First-principles data

Formula; Symmetry; Method; Lowest Γ-point phonon frequency excluding acoustic modes (imaginary reported as negative) [cm^-1]
Pt2PdCu3; No. 123; PBEsol; 65.96
Sc5SeS5; No. 12; PBEsol; 106.3
V2Se3; No. 11; PET-OMat-S (machine-learned potential); 83.14
TiNi4Al5; No. 123; PBEsol; 94.73